Li3AlSiO5 (Pna21)
functional: r2SCAN meta-GGA
most intense Raman peak: 879 cm-1
% of total integrated Raman intensity in the dominant peak: 11
Raman scattering efficiency of the most intense mode: 6.7 ×10⁻⁹ per cm per sr
sum of the scattering efficiencies of all Raman lines: 63 ×10⁻⁹ per cm per sr
⟨ε_∞⟩: 2.60